First-principles data

HISS gives Ni6GeSi2 (space group P-62m) (remark: doubtful: it relaxed to a cell whose proportions differ from the given one's by over 8%) a density of states within about 0.2 eV of the Fermi level of 0.165 states/eV per atom. PBEsol gives Ba2SrSb2 (space group P-3m1) a calculated smallest direct gap of 0.582 eV. r²SCAN predicts that GaB3Sb2As2 (space group Cm) (-1% [010] uniaxial strain) has a longest distance from B to its first shell of neighbours of 2.390 Å and a mean transverse strain of 0.165 %. r²SCAN gives CaAl4As4Se (space group R3m) (remark: doubtful) a mean electron effective mass of 0.45 electron masses. r2SCAN+D3(BJ) gives ZrSn2S5Se (space group P3m1) (+1.6% biaxial strain in the (0001) plane, other dimensions held) a lowest optical phonon at the zone centre (negative if imaginary) of 20.15 cm⁻¹. rigid-ion Morse (force field) gives SnSiO4 (space group Pnc2) a volume of 10.5 Å³ per atom. HSE06 predicts that TlInPbBr2I2 (space group Cm) has a calculated band gap of 2.54 eV. BEEF-vdW predicts that AgCuHgSnSe4 (space group I-4) has a formation energy of -0.23 eV per atom. HSE06 predicts that SrZrSi2O7 (space group C2) (in the unit cell of SrZrGe2O7) has a calculated smallest direct gap of 6.122 eV. r²SCAN gives magnesium hafnate (space group R3c) a lowest optical phonon at the zone centre (negative if imaginary) of 159.9 cm⁻¹, a mean electronic relative permittivity of 3.838, a long-wavelength refractive index (mean over directions) of 1.959 and a birefringence (extraordinary less ordinary index) of -0.026. r2SCAN-L gives NbTiGeSi3 (space group C2) a density of states within about 0.2 eV of the Fermi level of 0.268 states/eV per atom. PBEsol gives LaCoIn5 (space group P4/mmm) a resistivity at 300 K of 13.8 μΩ cm. PBEsol predicts that ordered In0.5Al0.5Sb (space group P-4m2) ((001) biaxial strain, ε = +2%) has an energy relative to the unstrained cell of 4.892 meV/atom and a mean in-plane stress, positive in tension of 1.292 GPa. SCAN gives HfVSi2O7 (space group C2) (P = 3 GPa) a net magnetic moment of 0.27 μB per atom. optB86b-vdW predicts that Mg2Ti4CN (space group P-3m1) has a formation energy of -0.77 eV per atom. PBEsol predicts that LaFe2Ge2 (space group I4/mmm) (+1.6% uniaxial deformation along [100], cell otherwise fixed) has a density of states within about 0.2 eV of the Fermi level of 0.805 states/eV per atom, an energy relative to the unstrained cell of 2.622 meV/atom and a uniaxial stress, positive in tension of 3.288 GPa. r2SCAN+SOC gives Ga5N2P3 (space group Imm2) (remark: doubtful: it includes the strain energy of another functional's geometry) a formation energy of -0.39 eV per atom. PBEsol+DMFT predicts that PtPd (space group Pmmn) has a largest lasting moment of a d shell in the paramagnet of 0.085 μB, a largest instantaneous moment of a d shell of 0.756 μB and a mass enhancement of the quasiparticles of 1.061. optPBE-vdW gives Ga2Al3Se8 (space group C2/m) a density of states within about 0.4 eV of the Fermi level of 0.305 states/eV per atom. HSE06 predicts that In3AlNSb3 (space group Amm2) has a calculated band gap of 0.00 eV. TM predicts that In3Te2S2 (space group C2/m) has a calculated band gap of 0.00 eV. r2SCAN+D4 predicts that KCuCl2 (space group I-42d) (-1.5% biaxial strain in the (001) plane) has a volume of 23.4 Å³ per atom. PBEsol gives CaLaIr2Sn2 (space group P4mm) a density of states within about 0.4 eV of the Fermi level of 0.542 states/eV per atom and a highest zone-centre vibration of the computed cell of 205.1 cm⁻¹. HSE06 gives ScCuSi (space group P6_3/mmc) ((0001) biaxial strain, ε = -1.6%) a calculated band gap of 0.00 eV.